{"formula": "strontium calcium zinc nitride (SrCa₃Zn₂N₄)", "sg": "Amm2, no. 38", "xc": "optB88-vdW", "remark": "doubtful: it includes the strain energy of another functional's geometry", "energy of mixing from Ca2ZnN2 and Sr2ZnN2 in the I4/mmm structure [meV/atom]": 25.67}